Simulation summary

HSE06 gives Ba2F8Si (space group C2/m) a theoretical smallest direct gap of 8.464 eV. HSE06 gives Mg2Cd2Te3S (space group Cm) a theoretical VBM–CBM gap of 1.97 eV.